- orthorhombic Bi₂TeO₆(010)/cubic GaP(100) interface: r2SCAN+rVV10 W_sep 1.87 J/m², smallest cross-interface atomic separation 1.58 Å, interface dipole potential 2.01 eV
- orthorhombic BaAg₂(011)/hexagonal Ru(0001) interface: r2SCAN+rVV10 W_sep 2.18 J/m², smallest cross-interface atomic separation 2.69 Å, Φ(film) − Φ(substrate) -2.79 eV